Simulation summary

LaSnSbO6 in P-31m | HSE | ΔHf: -2.21 eV/atom
tetragonal intermetallic Co3AgCu3 in #107 | r²SCAN (remark: doubtful: it includes the strain energy of another functional's geometry) | ΔHf: 0.11 eV/atom
monoclinic Ga1 S2 Sb3 Se2 Te2 in #8 | rev-vdW-DF2 | ΔHf: -0.28 eV/atom
cubic Laves phase NpIr2 | PET-OMat-S (machine-learned potential) | ΔHf: -0.47 eV/atom